{"formula": "OH⁻-mediated Al–N bond scission in the AlN model cluster Al(NH2)2(NH3)-NHAl(NH2)2(NH3) in water", "case": "3 additional explicit water molecules, 1 M etchant, hydrolysis", "xc": "r2SCAN-D4/SMD//B3LYP-D4", "remark": "this method missed its lab check; a structure keeps a stray imaginary mode; includes the metal's uptake of water; the metal may hold too few waters; forms with a further bridge, which can be much lower, were left out", "Gibbs energy of the reactant complex relative to the separated reactants (25 °C) [kJ/mol]": -128.1}
{"formula": "gaseous V(NEtMe)2", "case": "name: bis(ethylmethylamido)vanadium", "xc": "binary-encounter-Bethe (BEB) theory on G0W0 levels//ωB97X-D3(BJ)", "remark": "not checked against measurements", "total electron-impact ionization cross section at 8 eV [Å²]": 0.363, "total electron-impact ionization cross section at 10 eV [Å²]": 1.58, "total electron-impact ionization cross section at 12 eV [Å²]": 2.94, "total electron-impact ionization cross section at 15 eV [Å²]": 5.83, "total electron-impact ionization cross section at 20 eV [Å²]": 11.9, "total electron-impact ionization cross section at 30 eV [Å²]": 20.6}